When the oxygen vacancy with 2 added hydrogen atoms near the interface of Al2O3 on As-terminated In0.5Ga0.5As(001) (1.0 Å from the upper As-terminated (001) face of In0.5Ga0.5As, interface 1, into amorphous Al2O3) is calculated with HSE06 (remark: one site in one model; a metastable level; includes a wider rearrangement of the stack; this method missed its lab check), the transition level above valence band of In0.5Ga0.5As (-1/-2) is 0.24 eV.